Computed values

Calculations on a (010) surface slab of AgPd5Ca6 (thickness ≈ 15 Å, indexed as {110} in the underlying cubic cell, La substituted for the outermost Ca) with HSE06 hybrid DFT yield a work function of 2.71 eV.
With r2SCAN+SOC, we obtain for the (100) surface of Zr2MoGe2 (P4/mbm) (10.2 Å film) a work function of 3.96 eV.
Calculations on a (110) surface slab of Ir8V (thickness ≈ 11 Å, indexed as {100} in the underlying cubic cell, Co substituted for the outermost Ir) with HSE06 hybrid DFT (remark: doubtful: the result may owe much to the strain of another method's geometry) yield a work function of 3.39 eV.
With GGA-PBEsol, we obtain for a Zn4Zr5Mg(101) slab (P4/mmm) (slab thickness = 6.5 Å) a work function of 3.98 eV.
With rev-vdW-DF2, we obtain for a Mo5WTa6(001) slab (Immm) (slab thickness = 20.3 Å) a work function of 4.96 eV.
Calculations on a SnAg5Au6(010) slab (C2/m) (slab thickness = 13.1 Å) with r2SCAN+SOC yield a work function of 4.50 eV.
With r2SCAN meta-GGA, we obtain for a PdIrNb2(110) slab (P4/mmm) (slab thickness = 7.9 Å) a work function of 4.13 eV.
Calculations on a Ni8PtCo4(100) slab (C2/m) (slab thickness = 7.8 Å) with GGA-PBEsol yield a work function of 4.54 eV.
Calculations on a TaHfB4(11-20) slab (P6/mmm) (slab thickness = 9.3 Å) with r2SCAN meta-GGA yield a work function of 4.87 eV.
With r2SCAN meta-GGA, we obtain for an Al2Pd4YCa(11-20) slab (P-6m2) (slab thickness = 10.8 Å) a work function of 3.80 eV.
With HISS, we obtain for an AuLaAs(11-20) slab (P3m1) (slab thickness = 4.4 Å) a work function of 4.04 eV.
Calculations on a (110) film of ThSb (about 11 Å thick) with PBEsol+SOC yield a work function of 3.59 eV.
Calculations on an In2Ca2SrGe(010) slab (Cmcm) (slab thickness = 11.7 Å) with HSE06 hybrid DFT yield a work function of 2.77 eV.
Calculations on a Zn2LaAs2(10-11) slab (P-3m1) (slab thickness = 9.7 Å) with vdW-DF2 yield a work function of 3.65 eV.
With HSE06 hybrid DFT, we obtain for an AuCaSr2(010) slab (Pnma) (slab thickness = 10.3 Å) a work function of 2.57 eV.
Calculations on a (110) surface slab of Bi2GaIn (roughly 13 angstroms thick, using the ordered phase's crystallographic axes, outermost bismuth atoms replaced by phosphorus) with r2SCAN meta-GGA yield a work function of 4.32 eV.
With HSE12s, we obtain for the (100) surface of Y4BiTe3 (I4/mmm) (9.2 Å film) a work function of 2.89 eV.
With optB86b-vdW, we obtain for a NiFe2W(100) slab (I-4m2) (slab thickness = 5.4 Å) a work function of 4.86 eV.
Calculations on a (110) film of V4WRu (about 8 Å thick, with Fe for the outermost Ru) with HSE06 hybrid DFT yield a work function of 4.77 eV.
With r2SCAN+SOC, we obtain for the (100) surface of Pt2Cu (Cmcm) (3.8 Å film) a work function of 5.17 eV.
Calculations on a (10-10) film of MgYAl (about 9 Å thick) with DFT-LDA yield a work function of 3.71 eV.
With HISS, we obtain for a Rh5Ta4(100) slab (I4/mmm) (slab thickness = 16.8 Å) a work function of 4.44 eV.
Calculations on a PtB(10-10) slab (P-3m1) (slab thickness = 13.3 Å) with MS-B86bl (remark: doubtful) yield a work function of 5.34 eV.
With r2SCAN meta-GGA, we obtain for an In3La5(100) slab (I4/mcm) (slab thickness = 12.7 Å) a work function of 3.24 eV.
With GGA-PBEsol, we obtain for the (001) surface of NiSbTe (P213) (6.3 Å film) a work function of 4.57 eV.
With GGA-PBEsol, we obtain for the (110) surface of Mg4ScZn5 (P4/mmm) (6.9 Å film) (remark: doubtful: the cells may differ in a second way, such as a distortion that only some of them made, so their differences needn't come from the stated change) a work function of 3.98 eV.
Calculations on a CuAgHf2(110) slab (P4mm) (slab thickness = 14.1 Å) with r2SCAN+SOC yield a work function of 4.33 eV.
Calculations on a (110) surface slab of Ir2WTi3 (thickness ≈ 9 Å, indexed as {110} in the underlying cubic cell, Rh substituted for the outermost Ir) with r2SCAN meta-GGA yield a work function of 4.48 eV.
Calculations on a Ga2Mg4Sr(100) slab (Cmmm) (slab thickness = 11.3 Å) with r2SCAN meta-GGA yield a work function of 3.73 eV.
With r2SCAN meta-GGA, we obtain for the (110) surface of TiFeCoGa (F-43m) (6.1 Å film) (remark: doubtful) a work function of 4.58 eV.
With GGA-PBEsol, we obtain for a Co(110) slab (Fm-3m) (slab thickness = 6.1 Å) a work function of 4.62 eV. Experimentally, Co (fcc, Fm-3m) has a work function of 5 eV.
With DFT-LDA, we obtain for a (110) film of ZrTe (about 10 Å thick) a work function of 4.16 eV.